Simulation summary

With r²SCAN, we obtain for Al1 In1 Mg3 in Pnma, No. 62 a shear modulus of 26.7 GPa, a modulus of elasticity in tension of 68.1 GPa, a Poisson's ratio ν of 0.27, a calculated density of 3.40 g/cm^3, an inverse volume compressibility of 50.2 GPa and an elastic anisotropy (universal index) of 0.03.
With r²SCAN+rVV10, we obtain for La4Sb2PSe in P2/m a shear modulus of 38.3 GPa, a modulus of elasticity in tension of 96.4 GPa, a Poisson's ratio ν of 0.26, a calculated density of 6.05 g/cm^3, an inverse volume compressibility of 66.4 GPa and an elastic anisotropy (universal index) of 1.3.
Calculations on Cu2GeTe4 in I-42m with r²SCAN+rVV10 yield a shear modulus of 10.4 GPa, a modulus of elasticity in tension of 28.7 GPa, a Poisson's ratio ν of 0.38, a calculated density of 6.17 g/cm^3, an inverse volume compressibility of 38.9 GPa and an elastic anisotropy (universal index) of 1.3.
Calculations on Ga3 In1 Sr2 in Cm, No. 8 with r²SCAN yield a shear modulus of 32.3 GPa, a modulus of elasticity in tension of 78.1 GPa, a Poisson's ratio ν of 0.21, a calculated density of 5.51 g/cm^3, an inverse volume compressibility of 44.8 GPa and an elastic anisotropy (universal index) of 0.25.
Calculations on Ge1 Ni4 V1 in C2/m, No. 12 with r²SCAN yield a shear modulus of 74.6 GPa, a modulus of elasticity in tension of 201 GPa, a Poisson's ratio ν of 0.35, a calculated density of 8.83 g/cm^3, an inverse volume compressibility of 219 GPa and an elastic anisotropy (universal index) of 1.8.
Calculations on Ag1 Pd5 Sb1 in P4/mmm, No. 123 with r²SCAN yield a shear modulus of 40.8 GPa, a modulus of elasticity in tension of 112 GPa, a Poisson's ratio ν of 0.37, a calculated density of 10.6 g/cm^3, an inverse volume compressibility of 145 GPa and an elastic anisotropy (universal index) of 1.1.
Calculations on As1 Ca1 Ga1 Ir2 in P4/nmm, No. 129 with r²SCAN yield a shear modulus of 52.6 GPa, a modulus of elasticity in tension of 141 GPa, a Poisson's ratio ν of 0.34, a calculated density of 10.6 g/cm^3, an inverse volume compressibility of 149 GPa and an elastic anisotropy (universal index) of 0.16.
With r²SCAN, we obtain for Nb5C2 in C2/c a shear modulus of 76.5 GPa, a modulus of elasticity in tension of 206 GPa, a Poisson's ratio ν of 0.35, a calculated density of 7.83 g/cm^3, an inverse volume compressibility of 221 GPa and an elastic anisotropy (universal index) of 0.91.
Calculations on MnAu5Bi in P4/mmm with r²SCAN yield a shear modulus of 23.0 GPa, a modulus of elasticity in tension of 64.4 GPa, a Poisson's ratio ν of 0.40, a calculated density of 14.7 g/cm^3, an inverse volume compressibility of 107 GPa and an elastic anisotropy (universal index) of 0.50.
Calculations on Ba2 Sb2 Zn1 in Ibam, No. 72 with r²SCAN+rVV10 yield a shear modulus of 19.8 GPa, a modulus of elasticity in tension of 50.2 GPa, a Poisson's ratio ν of 0.27, a calculated density of 5.46 g/cm^3, an inverse volume compressibility of 36.5 GPa and an elastic anisotropy (universal index) of 0.64.
With r²SCAN, we obtain for Co1 Ge1 Mn1 Ti1 in F4̄3m, No. 216 a shear modulus of 133 GPa, a modulus of elasticity in tension of 333 GPa, a Poisson's ratio ν of 0.25, a calculated density of 8.11 g/cm^3, an inverse volume compressibility of 221 GPa and an elastic anisotropy (universal index) of 0.00.
With r²SCAN, we obtain for CuAgAu6 in P4/mmm a shear modulus of 23.1 GPa, a modulus of elasticity in tension of 65.8 GPa, a Poisson's ratio ν of 0.43, a calculated density of 16.7 g/cm^3, an inverse volume compressibility of 147 GPa and an elastic anisotropy (universal index) of 1.2.